a mean-field microkinetic model on rev-vdW-DF2 (worse than guessing on published processes) run on thermal ALD cycle [RhCl(CO)2]2/purge/(CH3)2NNH2/purge for Rh growth on Rh(111), doses: 10 Pa for 2 s then 100 Pa for 10 s, with 5 s purges (remark: this model missed its lab check; the model has no sink for the precursor's carbon, so any that stays limits growth; whether it grows is reversed if a metal atom can join or leave the film with one halogen; no growth of Rh; that may be false, as this functional puts deposition too far uphill; not yet steady) finished: net areal density of Rh atoms added per cycle at 100 °C = 0.0070 atoms/nm²